{"formula": "Y2Mg3As4", "sg": "P-43m", "xc": "DFT-PBE", "remark": "without LO-TO splitting", "ω_max(Γ) [cm-1]": 302}